Simulation summary

With HSE06 on r²SCAN+rVV10 geometries, we obtain for polar o-ZrO$_{2}$ co-doped on the cation sublattice with Mg (3.12%) and Nb (6.25%) (stress-free, single Zr$_{29}$Nb$_{2}$MgO$_{64}$ special quasirandom structure, collective polarization reversal through the Pbcm intermediate with oxygen crossing the cation planes) a calculated electronic band gap (at the transition state) of 4.7 eV.
Calculations on an O atom (neighbours Ga at 1.84 Å (which has 4 O), Ga at 1.89 Å (4 O), In at 2.18 Å (5 O); 3.05 Å from the defect) at an O vacancy holding one H (charge -1; as H on metal; the missing O was bonded to 1 In and 2 Ga; nearest metals In at 1.5 Å, Ga at 2.1 Å, Ga at 2.1 Å, In at 3.2 Å and Ga at 3.4 Å) in amorphous indium-gallium oxide (2:1 In:Ga) with r²SCAN ΔSCF (remark: not checked against measurements; a learned potential made the glass; the structure isn't a minimum in HSE06; it may ionize in a larger cell; metals trap two of the electrons, and in HSE06 such forms are almost never as stable as charge +1; without the cell's charged background, about 0.2 eV higher per unit of positive charge) yield a core-electron binding energy shift ΔCEBE of O 1s from the O mean in the defect-free film of 0.51 eV.
With r²SCAN, we obtain for the 13 O atoms (those within 4 Å of the defect) at an O vacancy (charge +2; the missing O was bonded to 2 In and 1 Ga; nearest metals Ga at 2.1 Å, In at 2.2 Å, In at 2.4 Å, Ga at 2.9 Å and Ga at 3.4 Å) in amorphous indium-gallium oxide (1:2 In:Ga) (remark: not checked against measurements; a learned potential made the glass; without the cell's charged background, about 0.2 eV higher per unit of positive charge) an average defect-induced change in the initial-state O 1s binding energy of the same atoms of 0.06 eV.
Calculations on the reaction NiCp(NO)* → Ni(NO)* + (Cp)* on Ni-terminated δ-Ni2Si(100) (axes b < a < c) with harmonic transition-state theory on RPBE//rev-vdW-DF2 (remark: an adsorbate's ring lies on the surface, and has nearly left its metal) yield a decadic logarithm of the forward rate coefficient in s⁻¹ at 200 °C of 2.5, a decadic logarithm of the forward rate coefficient in s⁻¹ at 300 °C of 4.4 and a decadic logarithm of the forward rate coefficient in s⁻¹ at 400 °C of 5.7.